Computed values

Q: What does PBE give for O at the C position (O_{C}) in dititanium carbide (space group #141) (sublattice concentration 1/8)?
A: The density of states within about 0.4 eV of the Fermi level is 0.579 states/eV per atom.

Q: What does PBEsol give for Ni at the Al position (Ni_{Al}) in AlMn2V (space group #225) (x_Ni = 25%) (remark: doubtful)?
A: The density of states within about 0.4 eV of the Fermi level is 0.776 states/eV per atom, the spin polarisation near the Fermi level is -50.84 %, the net spin moment of the cell is 10.65 μB and the largest spin moment on one atom is 1.588 μB.

Task: estimate the PBEsol result for In at the Li position (In_{Li}) in Sn5Li2 (space group #127) (sublattice concentration 1/8) (remark: doubtful).
Answer: density of states within about 0.4 eV of the Fermi level 0.379 states/eV per atom

Q: What does LDA give for a neutral C monovacancy (V_{C}) in Ge7C (space group #156) (32-atom supercell)?
A: The density of states within about 0.4 eV of the Fermi level is 0.195 states/eV per atom.

Q: What does LDA give for SnSi4Ge3C2 (space group Imm2)?
A: The density of states within about 0.4 eV of the Fermi level is 0.160 states/eV per atom.

Task: estimate the optB88-vdW result for AlNi2Sb (space group #31) (remark: doubtful: it relaxed to a cell whose proportions differ from the given one's by over 8%).
Answer: density of states within about 0.4 eV of the Fermi level 0.383 states/eV per atom

Q: What does LDA give for Ni at the Cu position (Ni_{Cu}) in Al4CuRu (space group #97) (sublattice concentration 1/4)?
A: The density of states within about 0.4 eV of the Fermi level is 0.498 states/eV per atom.

Q: What does PBEsol give for Ni2Co2Fe3Al (space group #107)?
A: The density of states within about 0.4 eV of the Fermi level is 0.980 states/eV per atom, the spin polarisation near the Fermi level is -62.29 %, the largest spin moment on one atom is 2.729 μB and the energy of mixing from Fe2CoNi and Al2CoNi in the P4/mmm structure is -5.468 meV/atom.